At the HSE06 hybrid DFT level, triclinic Rb₂Co(H₂P₂O₇)₂·2H₂O [P1̄, no. 2] shows a computed lowest direct bandgap of 5.15 eV.

According to GW (G0W0@r²SCAN), PbTi2O5 [Pmmn] has a computed lowest direct bandgap of 4.57 eV, a Z(VBM) of 0.77, a QP weight at the CBM of 0.74, a computed band-gap energy (incl. SOC) of 4.37 eV and a computed direct gap Eg,dir with spin-orbit coupling included of 4.55 eV.

According to HSE06 hybrid DFT, tetragonal Tl₃PbCl₅ [P4₁, no. 76] has a computed lowest direct bandgap of 3.93 eV, a computed band-gap energy (incl. SOC) of 3.43 eV and a computed direct gap Eg,dir with spin-orbit coupling included of 3.43 eV.

At the HSE06 hybrid DFT level, monoclinic K₂BrF₈ [C2/m, no. 12] shows a computed lowest direct bandgap of 3.92 eV.

At the GW (G0W0@r²SCAN) level, Ca5Ge3O11 [P-1] shows a computed lowest direct bandgap of 6.22 eV, a Z(VBM) of 0.78, a QP weight at the CBM of 0.85, a computed band-gap energy (incl. SOC) of 6.22 eV and a computed direct gap Eg,dir with spin-orbit coupling included of 6.22 eV.

At the HSE06 hybrid DFT level, triclinic LiPtH₂F₈ [P1̄, no. 2] shows a computed lowest direct bandgap of 1.88 eV.

At the HSE06 hybrid DFT level, Cs2LiCmI6 [Fm-3m] shows a computed lowest direct bandgap of 3.98 eV and a computed band-gap energy (incl. SOC) of 3.59 eV.

At the r²SCAN+rVV10 level, C16H10Br2F4N6O2 [P-1] shows a computed lowest direct bandgap of 2.89 eV.

According to HSE06 hybrid DFT, monoclinic Ag₂AuGaF₆ [C2/m, no. 12] has a computed lowest direct bandgap of 2.94 eV, a computed band-gap energy (incl. SOC) of 2.79 eV and a computed direct gap Eg,dir with spin-orbit coupling included of 2.93 eV.

At the HSE06 hybrid DFT level, trigonal CaAg₂(CO₃)₂ [P3̄, no. 147] shows a computed lowest direct bandgap of 4.82 eV and a computed band-gap energy (incl. SOC) of 3.92 eV.

At the HSE06 hybrid DFT level, monoclinic MnBr₂·2H₂O [C2/m, no. 12] shows a computed lowest direct bandgap of 5.00 eV.

At the HSE06 hybrid DFT level, trigonal Ca₃P₆O₆N₈ [P3̄, no. 147] shows a computed lowest direct bandgap of 5.81 eV and a computed band-gap energy (incl. SOC) of 5.77 eV.